Simulation summary

a shorted capacitor of tetragonal (P4mm) PbZr0.5Ti0.5O3 (001) between Rh(001) electrodes (16 cation planes thick, ending in (Zr,Ti)O2 below and PbO above, ordered alloy, fcc Rh strained to fit the film, single domain, polarized away from the top interface, planes counted from the interface that the polarization points away from) was studied in r²SCAN+rVV10 (remark: not checked against measurements; the electrode is strained by up to 6.0%; an interface reacted), where its out-of-plane polar cation-anion offset in cation plane 1 equals 0.89 Å, its out-of-plane polar cation-anion offset in cation plane 2 equals 0.38 Å, its out-of-plane polar cation-anion offset in cation plane 3 equals 0.44 Å, its out-of-plane polar cation-anion offset in cation plane 4 equals 0.34 Å, its out-of-plane polar cation-anion offset in cation plane 5 equals 0.46 Å and its out-of-plane polar cation-anion offset in cation plane 6 equals 0.34 Å.